LiFePdF6 (space group P-31c); r2SCAN meta-GGA; calculated band gap 2.07 eV
K2PdF4 (space group P4/mmm); HSE06 hybrid DFT; calculated band gap 3.47 eV
PdAg<sub>2</sub>Br<sub>6</sub> (space group Fddd); r2SCAN meta-GGA; calculated band gap 0.14 eV
RbAuCl2 (space group I4/mcm); HSE06 hybrid DFT; calculated band gap 3.89 eV
SnCu<sub>2</sub>Cs<sub>2</sub>Se<sub>4</sub> (space group C222); HSE06 hybrid DFT; calculated band gap 1.85 eV
PbI<sub>2</sub> (space group R-3); HSE06 hybrid DFT; calculated band gap 2.92 eV; vs measured: PbI2 (P-3m1): band gap = 2.4 eV
Pd<sub>3</sub>S<sub>4</sub>Cl<sub>2</sub> (space group C2/m); HSE06 hybrid DFT; calculated band gap 1.37 eV
TlLa (space group P4/mmm); r2SCAN meta-GGA; calculated band gap 0.00 eV
Ti<sub>2</sub>O<sub>2</sub>N (space group P-3m1); r2SCAN+rVV10; calculated band gap 0.00 eV
Gd2SiO4Te (space group Pbcm); r2SCAN meta-GGA; calculated band gap 1.73 eV
PtRb<sub>2</sub>Te<sub>2</sub> (space group Immm); DFT (PBE); calculated band gap 0.88 eV
Pb2Cl3F (space group C2); HSE06 hybrid DFT; calculated band gap 4.53 eV
Be<sub>2</sub>Ni<sub>2</sub>Si (space group P-4c2); r2SCAN meta-GGA; calculated band gap 0.00 eV
Mn<sub>2</sub>CaNaO<sub>5</sub> (space group Pmc2<sub>1</sub>); r2SCAN meta-GGA; calculated band gap 0.36 eV
ZnMgSrN<sub>2</sub> (space group P3m1); r2SCAN meta-GGA; calculated band gap 1.43 eV
Rb3VO4 (space group I-42m); r2SCAN meta-GGA; calculated band gap 4.09 eV
LiPd2F6 (space group C2/c); r2SCAN meta-GGA; calculated band gap 0.71 eV
Al<sub>2</sub>SiCN<sub>2</sub> (space group P3m1); HSE06 hybrid DFT; calculated band gap 4.09 eV
MnBa<sub>2</sub>Rb<sub>5</sub>Si<sub>2</sub> (space group Amm2); r2SCAN meta-GGA; calculated band gap 0.00 eV
Tm<sub>2</sub>BaO<sub>4</sub> (space group Fd-3m); r2SCAN+rVV10 (remark: 4f levels left out); calculated band gap 3.66 eV
Mg<sub>3</sub>Sb<sub>2</sub> (space group P-3m1); HSE06 hybrid DFT; calculated band gap 0.61 eV; vs measured: band gap = 0.8 eV
monoclinic Sm<sub>2</sub>O<sub>3</sub>; HSE06 hybrid DFT (remark: 4f levels left out); calculated band gap 5.33 eV; vs measured: Sm2O3 (B-form, C2/m): optical gap = 5.04 eV (film, 298 K, UV absorption edge)
CuAgKO<sub>4</sub> (space group C2/m); r2SCAN meta-GGA; calculated band gap 0.00 eV
InAu<sub>2</sub>BSe<sub>4</sub> (space group C2/c); HSE06 hybrid DFT; calculated band gap 1.24 eV